Simulation summary

Compound	Space group	measured	Theory	Result
Ni2Ir	Immm	-	DFT (r2SCAN)	mass density 14.28 g/cm³; energy above the convex hull of competing phases 33 meV atom⁻¹; cohesive energy 5.46 eV/atom; total density of states (TDOS) at EF 0.84 per eV per atom
NbTe2	Cc	NbTe2 (hexagonal): density = 7.6 g/cm³ (298 K)	r²SCAN+D4	mass density 6.98 g/cm³; energy above the convex hull of competing phases 16 meV atom⁻¹; total density of states (TDOS) at EF 0.41 per eV per atom